Crystal	Case	Method	Remark	Result
the reaction CH3OH* → CH2OH* + H* on Rh(211) precovered with 1.7 (MeCp) per nm²	1.78 nm² cell	RPBE//rev-vdW-DF2	the layer has a lower arrangement that the search missed; any barrier to entering the layer is left out	TS energy vs. gas-phase reactant 0.60 eV
the reaction HCHO* → CH2* + O* on Ru(0001) precovered with 1.3 PhEt per nm²	1.59 nm² cell, PhEt: ethylbenzene	optB88-vdW//rev-vdW-DF2	the same calculation in rev-vdW-DF2 missed its lab check on clean surfaces' barriers; any barrier to entering the layer is left out	TS energy vs. gas-phase reactant -0.50 eV
Mo(C6H6)2(a) → Mo(C6H6)(a) + C6H6(a) on oxygen-precovered molybdenum (110) at 4.6 O nm⁻²	A = 1.75 nm²	r²SCAN+rVV10//rev-vdW-DF2	the same calculation in rev-vdW-DF2 missed its lab check on clean surfaces' barriers; the path may rise further; any barrier to entering the layer is left out; only an estimate, as no saddle converged	TS energy vs. gas-phase reactant -1.48 eV
reaction Ir(MeCp)(cod)* → Ir(cyclo[C(CH2)CHCHCHCH])(cod)* + H* on Ir(211) precovered with 5.5 H per nm²	1.82 nm² cell, cod: 1,5-cyclooctadiene	rev-vdW-DF2	this method missed its lab check on clean surfaces' barriers; the barrier may be far too high, as the path may not begin at the reactant's lowest pose; any barrier to entering the layer is left out	TS energy vs. gas-phase reactant -2.31 eV
SiH3N(CH3)2* → N(CH3)2* + SiH3* on Mo3Si(110) with Si termination and a PF3 precoverage of 3.7 per nm²	A = 1.35 nm²	optB88-vdW//rev-vdW-DF2	the same calculation in rev-vdW-DF2 missed its lab check on clean surfaces' barriers	TS energy vs. gas-phase reactant -0.03 eV; coverage-induced shift of the transition-state energy from its clean-surface value, both relative to the gas phase 0.54 eV